DFT results

Task: estimate the r2SCAN with the gap of HSE06, with independent particles result for tetragonal MgGa2GeN4 [I-42m].
Answer: max. principal RI (λ = 532 nm) 2.27

Q: What does r2SCAN with the gap of HSE06, with independent particles give for orthorhombic SrZnOTe [Cmcm]?
A: The max. principal RI (λ = 532 nm) is 2.83.

Q: What does r2SCAN with the gap of HSE06, with independent particles give for LaLuO3 [Pnma]?
A: The max. principal RI (λ = 532 nm) is 2.04.

Task: estimate the r2SCAN with the gap of HSE06, with independent particles result for La2SiO5 [P21/c].
Answer: max. principal RI (λ = 532 nm) 1.90

Q: What does r2SCAN with the gap of HSE06, with independent particles give for orthorhombic Sr2Si5N8 [Pmn2_1]?
A: The max. principal RI (λ = 532 nm) is 2.09.